Computed values

Formula & Symmetry & System & Functional & Remark & Result \\
\hline
gas-phase reaction CH2Br2 → CH2Br + Br & - & - & a collision-limit estimate on PBE0-D3(BJ) & not checked against measurements & upper-bound log10 k(p→∞) at 200 °C, with k in s⁻¹ -12.2; upper-bound log10 k(p→∞) at 300 °C, with k in s⁻¹ -7.0; upper-bound log10 k(p→∞) at 400 °C, with k in s⁻¹ -3.4 \\
amorphous InGaZnO4 (cooled at 3 K/ps) & - & In atom (bonded to 5 O; 2.65 Å from the defect) at interstitial H (charge -1; as a hydroxyl; nearest metals Ga at 2.4 Å, In at 2.7 Å, Ga at 2.7 Å, In at 2.9 Å and Ga at 3.2 Å) & r2SCAN & such values missed their lab check, which had only other elements; a learned potential made the glass; it may ionize in a larger cell; metals trap two of the electrons, and in HSE06 such forms are almost never as stable as charge +1 & ¹¹⁵In quadrupolar coupling constant C_Q 182 MHz; asymmetry η$_{Q}$ of the quadrupole coupling tensor 0.78 \\
1,5-cyclooctadiene adsorbed on bare Cu(111) & - & molecular adsorption, coverage 1.14 nm⁻² & r²SCAN+rVV10 & - & total Bader charge summed over the adsorbate atoms, net of nuclear charge 0.01 e; ΔΦ -1.16 eV \\
TiSi$_{2}$ & Fddd & C54 structure, axes b < a < c, in compression along [010], other stresses relaxed & RPBE & - & compressive Cauchy stress at a compressive strain of 0.8% 2.32 GPa; compressive Cauchy stress at a compressive strain of 2% 6.07 GPa; compressive Cauchy stress at a compressive strain of 4% 12.9 GPa; compressive Cauchy stress at a compressive strain of 6% 20.5 GPa; compressive Cauchy stress at a compressive strain of 8% 28.4 GPa; compressive Cauchy stress at a compressive strain of 10% 36.3 GPa \\
atomic N on the Si-terminated MnP-type RhSi(011) surface & - & axes b < a < c, 1.3 N atoms/nm², most stable site & rev-vdW-DF2 & - & lowest of the three N normal-mode frequencies in a rigid host 261 cm⁻¹; middle of the three vibrational frequencies of N (host atoms fixed) 445 cm⁻¹; highest of the three N normal-mode frequencies in a rigid host 555 cm⁻¹ \\
wurtzite AlN & - & substitutional carbon on the aluminum site (C$_\text{Al}$), charge +2, spin 1/2, about Cs symmetry, nucleus: N with 3 Al at 1.88 to 1.90 Å, with the most spin & HSE06 & - & l = 1 component of the spin population in the atom's PAW sphere 0.520 electrons \\
SiHCl$_{3}$* → SiHCl$_{2}$* + Cl* on Si-precovered Ni/Si-terminated NiSi(111) (2.6 Si/nm²) & - & lateral cell area: 1.16 nm² & harmonic transition-state theory on optB88-vdW//rev-vdW-DF2 & the same calculation in rev-vdW-DF2 missed its lab check on clean surfaces' barriers & base-10 logarithm of the forward reaction rate constant in s⁻¹ at 200 °C -0.5; base-10 logarithm of the forward reaction rate constant in s⁻¹ at 300 °C 1.8; base-10 logarithm of the forward reaction rate constant in s⁻¹ at 400 °C 3.3; common logarithm of the rate constant of the back reaction in s⁻¹ per site, at 300 °C and unit coverages -4.3; reactive sticking coefficient at 300 °C (log10) -10.0 \\
bare TiN(100) slab & - & reaction [C6H6N]* + Ru(dmbd)(CO)3 → [C6H6N]Ru(dmbd)(CO)2* + CO (Ru(dmbd)(CO)3 = tricarbonyl(2,3-dimethylbutadiene)ruthenium) at a full inhibitor layer of aniline (bound by aniline → C6H6N* + ½ H2; 4.5 per nm²), slab cell with a surface area of 1.78 nm² & rev-vdW-DF2//r²SCAN+rVV10 & not checked against measurements; from a constrained structure, not a true saddle & E$_{TS}$ relative to the separated reactants 4.72 eV \\
bare β-Si3N4(0001) & - & Cl atom (bonded to Si of the surface) of reacted SiMe3Cl (split into C3H8Si (on N and Si), H (on N) and Cl (on Si)), coverage 0.67 per nm² & r²SCAN ΔSCF on r²SCAN+rVV10 geometries & not checked against measurements; the surface is metastable, as it has a lower form; other products may be lower & ΔBE(Cl 2p3/2) relative to gas-phase (CH3)3SiCl (Cl bonded to Si) -0.55 eV; initial-state part of the Cl 2p3/2 shift (relative to Cl bonded to Si in gaseous SiMe3Cl) 0.73 eV; final-state (screening) part of the Cl 2p3/2 shift (relative to Cl bonded to Si in gaseous SiMe3Cl) -1.28 eV \\
reaction CH$_{2}$C* → CH$_{2}$* + C* on the Si-terminated tetragonal WSi$_{2}$(112) surface & - & - & harmonic transition-state theory on optB88-vdW//rev-vdW-DF2 & the same calculation in rev-vdW-DF2 missed its lab check on barriers; the surface itself rearranges; the saddle has no imaginary mode on a rigid slab; the saddle is mainly another motion than the bond's breaking & base-10 logarithm of the forward reaction rate constant in s⁻¹ at 200 °C 1.2; base-10 logarithm of the forward reaction rate constant in s⁻¹ at 300 °C 3.3; base-10 logarithm of the forward reaction rate constant in s⁻¹ at 400 °C 4.8; common logarithm of the rate constant of the back reaction in s⁻¹ per site, at 300 °C and unit coverages 7.8 \\
LaOs$_{2}$Si$_{2}$ & I4/mmm & - & LAK & not checked against measurements & A$_{FS}$ (sum of spin-up and spin-down) 19.2 Å⁻²; ⟨v$_{F}$⟩ 5.88 ×10⁵ m/s; DOS at E$_{F}$ 0.416 states/(eV atom) \\
GeP3 & R-3m & r2SCAN structure & LAK + Boltzmann transport with a constant relaxation time & the same calculation in r2SCAN missed its lab check on Hall coefficients for a constant mean free path & ordinary Hall coefficient R$_{0}$ at 295 K in a weak field parallel to a (negative for electron-like carriers) -5.65 ×10⁻¹⁰ m³/C; ordinary weak-field Hall coefficient at 295 K with the field along the c axis (negative for electron-like carriers) -4.77 ×10⁻¹⁰ m³/C; direction-averaged ordinary low-field Hall coefficient R$_{H}$ at 295 K (negative for electrons) -5.36 ×10⁻¹⁰ m³/C \\
reaction NH$_{2}$OH + SiF(NH$_{2}$)$_{2}$(NHSiH$_{3}$) → SiF(NH$_{2}$)$_{2}$(ONH$_{2}$) + SiH$_{3}$(NH$_{2}$) in aqueous solution & - & un-ionized molecules at 1 M in pure water, without explicit solvation & PBE0-D3(BJ)/SMD//B3LYP-D4 & checked against only a few measurements & reaction Gibbs energy Δ$_{r}$G at 25 °C -20.6 kJ mol⁻¹ \\
gas-phase ligand exchange Cu(iPr-amd) + SiH3N(CH3)2 → Cu(N(CH3)2) + SiH3N(C(CH3)(NCH(CH3)2))(CH(CH3)2) & - & iPr-amd: N,N'-diisopropylacetamidinate & transition-state theory with Eckart tunneling on r²SCAN-D4//ωB97X-D3(BJ) & not checked against measurements; in ωB97M-V at 300 °C it's limited by the products' separation, so only an upper bound; overstated, as the saddle lies below the reactants & log10 of the high-pressure-limit rate constant (cm³ molecule⁻¹ s⁻¹) at 100 °C -20.4; log10 of the high-pressure-limit rate constant (cm³ molecule⁻¹ s⁻¹) at 200 °C -18.1; log10 of the high-pressure-limit rate constant (cm³ molecule⁻¹ s⁻¹) at 300 °C -16.6; log10 of the high-pressure-limit rate constant (cm³ molecule⁻¹ s⁻¹) at 400 °C -15.6 \\
amorphous InZnO_x (In/Zn = 1/3) & - & Zn atom (bonded to 4 O; 3.94 Å from the defect) at an O vacancy (charge 0; the missing O was bonded to 3 In and 1 Zn; nearest metals In at 2.0 Å, In at 2.0 Å, In at 2.7 Å, Zn at 2.7 Å and Zn at 2.9 Å) & r2SCAN & such values missed their lab check; a learned potential made the glass; it may ionize in a larger cell & electric quadrupole interaction constant C_Q(⁶⁷Zn) -11.6 MHz; asymmetry η$_{Q}$ of the quadrupole coupling tensor 0.81 \\
gas-phase silylation Ni(CH2CHCH2)Cp + SiH4 → Ni(CH2CHCH2)(SiH3) + CpH & - & - & r²SCAN-D4//ωB97X-D3(BJ) & not checked against measurements & ΔH of reaction at 298 K 183.0 kJ mol⁻¹ \\
wurtzite-type ZnS with calcium substituted on 16.7% of the cation sites & - & fully relaxed, single Zn$_{40}$Ca$_{8}$S$_{48}$ SQS & r2SCAN & not checked against measurements; functionals disagree widely & kt² 6.4 % \\
CCHCHCO/Ru(10$\bar{1}$1) adsorption system & - & - & r²SCAN+rVV10//rev-vdW-DF2 & the same calculation in rev-vdW-DF2 missed its lab check & formation energy referenced to gas-phase CH$_{4}$, H$_{2}$O and H$_{2}$ 3.49 eV \\
gas-phase reaction Sn(OH)2 → Sn(OH) + OH & - & - & a collision-limit estimate on r²SCAN-D4//PBE0-D3(BJ) & not checked against measurements & upper-bound log10 k(p→∞) at 200 °C, with k in s⁻¹ -26.1; upper-bound log10 k(p→∞) at 300 °C, with k in s⁻¹ -18.5; upper-bound log10 k(p→∞) at 400 °C, with k in s⁻¹ -13.2 \\
hydroxylated (010) surface of β-Ga$_{2}$O$_{3}$ with terminal and bridging OH densities of 5.8 and 5.8 nm⁻² respectively & - & band of the Ga-O stretch of OH bonded to Ga (the highest in wavenumber of 3 such; 4 modes per cell), A$_{cell}$ = 1.4 nm² & PBEsol & not checked against measurements; rough, from few k-points & infrared band strength per cell, summed over the two in-plane axes 120 km/mol \\
Mo & Im$\bar{3}$m & ruthenium–vacancy pair moving on the molybdenum sublattice, path: the lowest for long-range travel & r2SCAN & a rival form or path lies close; the same calculation in PBEsol missed its lab check & minimum eigenvalue of ΔP$_{ij}$ = P$_{ij}$(saddle) − ⟨P$_{ij}$(ground state)⟩, averaged over orientations, P being the elastic dipole tensor (positive for expansion) -3.8 eV; intermediate principal value of the saddle-point elastic dipole tensor relative to the orientation-averaged ground state (positive = expansive) 1.7 eV; highest principal value of the activation elastic dipole tensor (saddle point minus orientation-averaged ground state, positive for expansion) 2.2 eV \\
gaseous BH2(tBu)⁺ & - & doublet, rearranged, cation of: (tert-butyl)borane & ωB97X-D3(BJ) & - & vibrational zero-point energy 3.826 eV \\
monoclinic HfO$_{2}$ & - & substitutional strontium on the hafnium site complexed with substitutional carbon on the oxygen site (Sr$_\text{Hf}$–C$_\text{O}$), charge +4, at a 3-fold site of O, C1 symmetry, local vibrational mode: the 2nd highest of 4 & r2SCAN & its lab check passed, but had no case like this & harmonic frequency ω 1426 cm⁻¹; ω$_{harm}$ (¹²C → ¹³C at the defect's C) 1386 cm⁻¹ \\
mixed H/Br-terminated Si(110), made from the one-H-per-top-Si-atom surface by replacing 0.8 H per nm² with Br & - & reaction H(surface) + 1/2 Br2(g) → Br(surface) + 1/2 H2(g), A = 1.25 nm² per surface cell & rev-vdW-DF2//r²SCAN+rVV10 & r2SCAN+rVV10 missed its lab check on metals & integral reaction energy at this coverage, averaged from zero coverage -1.33 eV \\
amorphous In-Ga-Zn-O (In:Ga:Zn = 4:1:1) & - & In atom (bonded to 6 O; 2.85 Å from the defect) at interstitial H (charge -1; as a hydroxyl; nearest metals In at 2.4 Å, Zn at 2.5 Å, In at 2.5 Å, In at 2.8 Å and In at 2.9 Å) & r2SCAN & such values missed their lab check, which had only other elements; a learned potential made the glass; metals trap two of the electrons, and in HSE06 such forms are almost never as stable as charge +1; includes a lasting rearrangement of the glass & ¹¹⁵In quadrupolar coupling constant C_Q -257 MHz; asymmetry η$_{Q}$ of the quadrupole coupling tensor 0.83 \\
gaseous TaBr2 & - & name: tantalum dibromide & ωB97M-V//ωB97X-D3(BJ) & a ground state's spin is unsure & ground-state spin multiplicity (2S + 1) 4 \\
M-phase (P21/c) Hf$_{0.5}$Zr$_{0.5}$O$_{2}$ (001) film with 6 layers of metal ions and vacuum on both sides & - & hafnium and zirconium occupying alternate planes, 2 NH$_{3}$ added to each face of the 27 Å² cell & r²SCAN+rVV10 & not checked against measurements; sensitive to the arrangement of H & average bond length d of NH$_{2}$ with 2 cation neighbors on the lower-vacuum-level side 2.28 angstrom; mean QTAIM charge of NH$_{2}$ bonded to 2 cations at the surface with the lower vacuum energy level -0.62 e; mean bond length of NH$_{3}$ with 1 nearest-neighbour cation at the face of lower vacuum energy 2.43 angstrom; mean q$_{Bader}$ of NH$_{3}$ bound to 1 cation (face with lower E$_{vac}$) 0.04 e; mean M–(μ_2-O) bond distance on the face with the lower vacuum energy level 2.04 angstrom; Bader charge averaged over O sites bound to 2 cations on the face of lower vacuum level -1.29 e \\
an extra Mo atom in amorphous Zr2Al2O7 & - & charge 0, mean over cells & r2SCAN & not checked against measurements; a learned potential made the glass & effective migration barrier over 10 Å, measured from the lowest site 3.86 eV \\
solid Zr(C5Me5)(BH4)2Cl & - & molecular solid, P21/c, 4 f.u. per primitive cell & rev-vdW-DF2 & - & mean distance between bonded zirconium and chlorine atoms 2.423 angstrom; mean distance between bonded zirconium and carbon atoms 2.502 angstrom; mean distance between bonded zirconium and boron atoms 2.346 angstrom; shortest intermolecular boron–hydrogen contact distance 2.83 angstrom; shortest intermolecular chlorine–hydrogen contact distance 2.84 angstrom; shortest intermolecular carbon–boron contact distance 3.52 angstrom \\
gas-phase dissociative electron attachment e⁻ + AsH2(OMe) → AsH(OMe) + H⁻ & - & - & PBE0-D3(BJ)//ωB97X-D3(BJ) & not checked against measurements & thermodynamic threshold (T = 0 K) 2.28 eV \\
gaseous Ru(CO)3(py) & - & name: tricarbonyl(pyridine)ruthenium & r²SCAN-D4//ωB97X-D3(BJ) & not checked against measurements & ionisation energy (vertical) 7.44 eV; IP_ad 6.66 eV; vertical electron affinity (VEA) 0.92 eV; EA_ad 1.30 eV; VDE (anion) 1.42 eV \\
MeSH adsorbed on fluorinated α-Al2O3(0001), with 15.3 bridging F per nm² & - & molecular adsorption, coverage 0.73 nm⁻² & r²SCAN+rVV10 & - & min. nonbonded d(S···Al), S in adsorbate, Al in surface 3.80 angstrom; largest Δr(S–C) upon adsorption 0.001 angstrom; largest Δr(C–H) upon adsorption 0.001 angstrom; largest Δr(S–H) upon adsorption 0.000 angstrom \\